Calculated properties

| crystal | space group | functional | electronic DOS in a window of about ±0.4 eV centered on the Fermi energy [states/eV per atom] |
|---|---|---|---|
| Zn2Ga3In3 | C2/m | GGA-PBEsol | 0.387 |